4H-silicon carbide (P63mc, no. 186), defect pair of an interstitial oxygen atom and an interstitial oxygen atom, 4H polytype, charge +1, spin 1/2, about Cs symmetry, nucleus: Si with 4 C at 1.81 to 1.89 Å, 1.81 Å from the atom with the most spin, mean of 2 alike
functional: PBEsol on HSE06 geometries
remark: this charge is never the stable one
N↑ − N↓ in the atom's Voronoi cell: 0.011 electrons

Si2N2O (disilicon dinitride oxide) (Cmc21, no. 36), defect pair of a vacant oxygen site and substitutional carbon on the nitrogen site, charge +2, spin 1/2, about C1 symmetry, nucleus: Si with 1 O at 1.62 Å, 2 N at 1.71 to 1.75 Å and 1 C at 1.80 Å, 1.8 Å from the atom with the most spin
functional: HSE06
N↑ − N↓ in the atom's Voronoi cell: 0.016 electrons
spin-up minus spin-down s occupation in the atom's PAW sphere: -0.004 electrons
site-projected net spin of p character (PAW sphere): -0.006 electrons
d-projected spin magnetization within the atom's PAW sphere: 0.009 electrons

alpha-quartz silica (P3221, no. 154), defect pair of a vacant silicon site and a vacant oxygen site, charge -1, spin 1/2, about C1 symmetry, nucleus: Si with 4 O at 1.59 to 1.65 Å, 1.59 Å from the atom with the most spin
functional: HSE06
N↑ − N↓ in the atom's Voronoi cell: 0.005 electrons
spin-up minus spin-down s occupation in the atom's PAW sphere: -0.003 electrons
site-projected net spin of p character (PAW sphere): -0.001 electrons
d-projected spin magnetization within the atom's PAW sphere: 0.007 electrons

diamond cubic silicon (Fd-3m, no. 227), interstitial tungsten atom, charge +1, spin 1/2, about C3v symmetry, nucleus: W with 10 Si at 2.43 to 2.79 Å, part of the defect and with the most spin
functional: PBEsol on HSE06 geometries
remark: sensitive to the k-mesh
N↑ − N↓ in the atom's Voronoi cell: 0.120 electrons

β-Si3N4 (P63/m), Ti on Si's site next to a vacancy of N, charge -2, spin 1/2, on the N site with 3 Si at a mean 1.74 Å, about Cs symmetry, nucleus: Si with 4 N at 1.67 to 1.75 Å, 3.02 Å from the atom with the most spin
functional: DD-PBE0 on HSE06 geometries
N↑ − N↓ in the atom's Voronoi cell: 0.025 electrons

HfZrO4 (HZO) (Pc, no. 7), substitutional aluminum on the hafnium site, polar orthorhombic phase, Hf and Zr in alternate (001) planes, charge 0, spin 1/2, about C1 symmetry, nucleus: Hf with 7 O at 2.04 to 2.27 Å, 3.73 Å from the atom with the most spin
functional: r2SCAN on HSE06 geometries
remark: a lower, rearranged state exists
N↑ − N↓ in the atom's Voronoi cell: -0.001 electrons

diamond-cubic Ge (Fd-3m), vacancy of Ge next to a vacancy of Ge, at the measured lattice, charge -1, spin 1/2, about Cs symmetry, nucleus: Ge with 3 Ge at 2.47 to 2.54 Å, 4.49 Å from the atom with the most spin, mean of 2 alike
functional: PBEsol on HSE06 geometries
remark: this charge is never the stable one; another electronic state than HSE06's; may be spin-contaminated
N↑ − N↓ in the atom's Voronoi cell: 0.069 electrons

monoclinic ZrO2 (P21/c), interstitial C, charge +3, spin 1/2, about C1 symmetry, nucleus: Zr with 7 O at 2.03 to 2.25 Å and 1 C at 2.65 Å, 2.65 Å from the atom with the most spin
functional: HSE06
remark: this charge is never the stable one
N↑ − N↓ in the atom's Voronoi cell: 0.007 electrons
spin-up minus spin-down s occupation in the atom's PAW sphere: 0.001 electrons
d-projected spin magnetization within the atom's PAW sphere: 0.004 electrons

m-hafnium oxide, defect pair of a vacant oxygen site and a vacant oxygen site, charge +1, spin 1/2, on the O site with 4 Hf at a mean 2.20 Å and the O site with 3 Hf at a mean 2.08 Å, about C1 symmetry, nucleus: Hf with 5 O at 2.03 to 2.23 Å, 3.43 Å from the atom with the most spin
functional: r2SCAN on HSE06 geometries
N↑ − N↓ in the atom's Voronoi cell: 0.192 electrons

wurtzite ZnO (P63mc), Si on Zn's site next to a vacancy of Zn, charge +1, spin 1/2, about C1 symmetry, nucleus: Si with 4 O at 1.62 to 1.67 Å, part of the defect, 5.28 Å from the atom with the most spin
functional: HSE06
N↑ − N↓ in the atom's Voronoi cell: 0.000 electrons

anatase titanium dioxide (I41/amd, no. 141), substitutional copper on the titanium site, charge -1, spin 1, about D2d symmetry, nucleus: Cu with 6 O at 1.96 to 1.99 Å, part of the defect and with the most spin
functional: r2SCAN on HSE06 geometries
N↑ − N↓ in the atom's Voronoi cell: 1.024 electrons

cassiterite (tin dioxide), substitutional iron on the tin site, charge +1, spin 3/2, about D2h symmetry, nucleus: Sn with 6 O at 2.05 to 2.12 Å, 3.69 Å from the atom with the most spin, mean of 4 alike
functional: HSE06
remark: the ground state is unsure
N↑ − N↓ in the atom's Voronoi cell: 0.002 electrons
spin-up minus spin-down s occupation in the atom's PAW sphere: 0.002 electrons
site-projected net spin of p character (PAW sphere): 0.001 electrons
d-projected spin magnetization within the atom's PAW sphere: -0.001 electrons

InGaZnO4 (IGZO) (P2/m, no. 10), substitutional mercury on the gallium site, Ga and Zn ordered in rows, charge 0, spin 1/2, about Cs symmetry, nucleus: Hg with 5 O at 2.09 to 2.21 Å, part of the defect, 2.18 Å from the atom with the most spin
functional: r2SCAN on HSE06 geometries
N↑ − N↓ in the atom's Voronoi cell: 0.180 electrons

zinc-blende SiGe, defect pair of an interstitial oxygen atom and an interstitial hydrogen atom, an ordered alloy, charge 0, spin 1/2, about Cs symmetry, nucleus: Si with 1 H at 1.52 Å, 1 O at 1.63 Å and 2 Ge at 2.35 Å, 3.13 Å from the atom with the most spin
functional: HSE06
remark: this charge is never the stable one
N↑ − N↓ in the atom's Voronoi cell: 0.042 electrons
spin-up minus spin-down s occupation in the atom's PAW sphere: 0.001 electrons
site-projected net spin of p character (PAW sphere): 0.004 electrons
d-projected spin magnetization within the atom's PAW sphere: 0.003 electrons

A-lanthanum oxide, defect pair of a vacant oxygen site and a vacant lanthanum site, charge -2, spin 1/2, on the O site with 4 La at a mean 2.39 Å, about Cs symmetry, nucleus: La with 7 O at 2.37 to 2.73 Å, 6.17 Å from the atom with the most spin
functional: r2SCAN on HSE06 geometries
N↑ − N↓ in the atom's Voronoi cell: 0.017 electrons

zinc-blende gallium arsenide (F-43m, no. 216), defect pair of a vacant gallium site and a vacant arsenic site, charge +1, spin 1/2, about Cs symmetry, nucleus: Ga with 4 As at 2.44 to 2.48 Å, 2.45 Å from the atom with the most spin, mean of 2 alike
functional: DD-PBE0 on HSE06 geometries
remark: sensitive to the k-mesh
N↑ − N↓ in the atom's Voronoi cell: 0.022 electrons